Within PET-OMat-S (machine-learned potential), cubic double perovskite TaScBa<sub>2</sub>O<sub>6</sub> (remark: without LO-TO splitting) is found to have a highest Γ-point phonon frequency of 779 cm^-1.